According to DFT-LDA, the (110) surface of HfTiSi4 in F222 (4.2 Å film) has a work function of 3.92 eV. At the SCAN+rVV10 level, AlGaBa(100) in P4/nmm, No. 129 (8.9 Å thick film) shows a work function of 2.81 eV. According to HSE06 hybrid DFT, GaZr₂(10-10) in P6₃/mmc, No. 194 (12.5 Å thick film) has a work function of 3.72 eV. According to r2SCAN+rVV10, a sheet of SbVS4 in P2/m (1 layer) has a work function of 5.78 eV. At the r2SCAN+SOC level, the (11-20) surface of La5NS4 in R-3m (4.0 Å film) shows a work function of 2.29 eV. According to DFT-LDA, V₃Ti(010) in Cmcm, No. 63 (8.6 Å thick film) has a work function of 4.87 eV. At the r2SCAN meta-GGA level, Sn₂Cu₄Sr(101) in I4/mcm, No. 140 (8.4 Å thick film) shows a work function of 3.86 eV. According to DFT-LDA, Co₂HfB₂(100) in I4/mmm, No. 139 (6.8 Å thick film) has a work function of 4.84 eV.